First-principles data

According to r2SCAN, the near-interface indium dangling bond (backed by two arsenic atoms and one oxygen atom) in a stack of Al2O3 on indium-terminated InAs(001) (0.7 Å into the InAs from interface 2, the lower cation-terminated (001) face of InAs against Al2O3, total charge 0, reaction: In• + NH3 → In-NH2 + H) (remark: one path at one site in one model; the released atom ends up bonded, not free; a carrier stays in the bands, so the reacting atoms have another charge; not checked against measurements) has a reaction energy ΔEr (EFS − EIS) of 1.16 eV.

According to HSE06, a missing O atom near the interface of Al2O3 with 4H-SiC(0001) (3.4 Å into the amorphous Al2O3 from interface 1, the Si face, (0001), of 4H-SiC against Al2O3, total charge +1, reaction: H in the O vacancy → the vacancy + H on a nearby anion) (remark: one path at one site in one model; may include a change elsewhere in the stack; the products have a lower arrangement; not checked against measurements) has a reaction energy ΔEr (EFS − EIS) of 1.48 eV.

According to r2SCAN, a threefold-coordinated Si with two C and one O neighbours near the SiO2/3C-SiC(001) interface (0.8 Å into the 3C-SiC from interface 1, total charge +1, reaction: Si-H + H on an anion → bare Si + H2) (remark: one path at one site in one model; the same calculation in HSE06 missed its lab check) has a reaction energy ΔEr (EFS − EIS) of 0.06 eV.

According to LC-ωPBE, As_2O≡Ga• near Al2O3 on cation-terminated In0.5Ga0.5As(001) (0.5 Å into the In0.5Ga0.5As from interface 1, the upper cation-terminated (001) face of In0.5Ga0.5As against Al2O3, total charge 0, reaction: among the atoms of Ga• + NH3, a step that breaks N-H and forms Ga-H and Al-O) (remark: one path at one site in one model; an end point may not be fully relaxed; the path dips below its end; the products have a lower arrangement; not checked against measurements) has a reaction energy ΔEr (EFS − EIS) of 1.30 eV.